Computed values

Formula; Symmetry; System; Functional; Remark; Result
Cd4MnSe4Te; I-4, #82; phosphorus at the tellurium position (P(Te)), 1 in 4; r2SCAN; -; "total spin magnetic moment of the cell 19 μ_B; largest on-site spin moment 4.389 μ_B"
Rh3CuZn2; -; slab cut parallel to the (010) plane, about 13 Å thick ({110} on the underlying cubic axes), with Ni for the outermost Cu; r2SCAN; doubtful; electron work function 4.83 eV